α-cristobalite SiO2(101) with 4.9 single silanols per nm², band of the antisymmetric deformation of CH3 bonded to Si (6 modes per cell) at the reacting site before the step O-SiMe3* + SiCl4 → O-SiCl3* + SiMe3Cl (earlier: SiMe3(NMe2) binds at O-H and loses NMe2 as HNMe2), 1.6 nm² cell | HSE06-D3(BJ) (remark: such values missed their lab check in r2SCAN+rVV10) | harmonic band position averaged over modes with intensities as weights: 1457 1/cm